Simulation summary

## extra H atom at an interstitial site near the amorphous HfO2/amorphous InGaZn4O7 interface, on the a-InGaZn4O7 side, 3.9 Å from interface 2, bonds: 1 O at charge +1, 2 Zn at charge -1
DFT-r2SCAN results
remark: one site in one model; shallow levels aren't counted
stable charge across the gap of amorphous InGaZn4O7: 1 e

## Zn_Al point defect close to the interface of amorphous Al2O3 on amorphous InGaZn4O7, site in the amorphous Al2O3 film, 2.1 Å off interface 1, CN = 4 (O)
DFT-HSE06 results
remark: one site in one model; shallow levels aren't counted
stable charge across the gap of amorphous InGaZn4O7: -1 e